## α-quartz silicon(IV) oxide (space group P3<sub>2</sub>21), arsenic–tin defect pair (As<sub>Si</sub>–Sn<sub>Si</sub>), charge 0, spin 1/2, about C1 symmetry, nucleus: O with 1 As at 1.74 Å and 1 Sn at 1.93 Å, 1.74 Å from the atom with the most spin
r²SCAN on HSE06 geometries results
remark: this charge is never the stable one
quadrupole coupling eQVzz/h of ¹⁷O: -7.62 MHz
net spin on the atom (in its Voronoi cell): 0.028 electrons

## MgO (space group Fm-3m), Pt on Mg's site, charge +1, spin 1/2, about D4h symmetry, nucleus: O with 5 Mg at 2.02 to 2.11 Å and 1 Pt at 2.26 Å, 2.26 Å from the atom with the most spin, mean of 2 alike
r²SCAN on HSE06 geometries results
quadrupole coupling eQVzz/h of ¹⁷O: -2.86 MHz
net spin on the atom (in its Voronoi cell): 0.164 electrons

## α-quartz germanium(IV) oxide, substitutional magnesium on the germanium site, charge +1, spin 3/2, about C2 symmetry, nucleus: O with 2 Ge at 1.73 to 1.75 Å, 2.68 Å from the atom with the most spin, mean of 2 alike
r²SCAN on HSE06 geometries results
remark: a lower, rearranged state exists; the ground state is unsure
quadrupole coupling eQVzz/h of ¹⁷O: -6.68 MHz
net spin on the atom (in its Voronoi cell): 0.071 electrons

## hafnon (hafnium(IV) silicate), titanium–vacancy defect pair (Ti<sub>Hf</sub>–V<sub>O</sub>), charge +1, spin 1/2, about Cs symmetry, nucleus: O with 1 Si at 1.65 Å, 1 Hf at 2.19 Å and 1 Ti at 2.19 Å, 2.19 Å from the atom with the most spin
r²SCAN on HSE06 geometries results
remark: the sign means little, as η is near 1
quadrupole coupling eQVzz/h of ¹⁷O: 3.50 MHz

## o-hafnium(IV) oxide (space group Pca2<sub>1</sub>), titanium–vacancy defect pair (Ti<sub>Hf</sub>–V<sub>O</sub>), charge +1, spin 1/2, on the O site with 4 Hf at a mean 2.18 Å, about C1 symmetry, nucleus: O with 3 Hf at 2.09 to 2.32 Å and 1 Ti at 2.23 Å, 2.23 Å from the atom with the most spin
r²SCAN on HSE06 geometries results
remark: the electron may be partly the host's own
quadrupole coupling eQVzz/h of ¹⁷O: 1.07 MHz
net spin on the atom (in its Voronoi cell): 0.024 electrons

## corundum (aluminum(III) oxide), chlorine–zirconium defect pair (Cl<sub>O</sub>–Zr<sub>Al</sub>), charge +1, spin 1/2, about C1 symmetry, nucleus: O with 3 Al at 1.83 to 1.95 Å and 1 Zr at 2.09 Å, 2.09 Å from the atom with the most spin
r²SCAN on HSE06 geometries results
quadrupole coupling eQVzz/h of ¹⁷O: -2.53 MHz
net spin on the atom (in its Voronoi cell): 0.059 electrons

## tetragonal rutile tin(IV) oxide, substitutional cobalt on the tin site, charge +1, spin 1, about C2v symmetry, nucleus: O with 1 Co at 1.91 Å and 2 Sn at 2.09 to 2.11 Å, 1.91 Å from the atom with the most spin, mean of 4 alike
r²SCAN on HSE06 geometries results
remark: the ground state is unsure
quadrupole coupling eQVzz/h of ¹⁷O: 6.09 MHz
net spin on the atom (in its Voronoi cell): 0.081 electrons

## monoclinic gallium sesquioxide, substitutional bismuth on the gallium site, charge +1, spin 1/2, on the Ga site with 6 O at a mean 2.00 Å, about Cs symmetry, nucleus: O with 3 Ga at 1.89 to 2.12 Å and 1 Bi at 2.25 Å, 2.25 Å from the atom with the most spin, mean of 2 alike
r²SCAN on HSE06 geometries results
quadrupole coupling eQVzz/h of ¹⁷O: -1.95 MHz
net spin on the atom (in its Voronoi cell): 0.090 electrons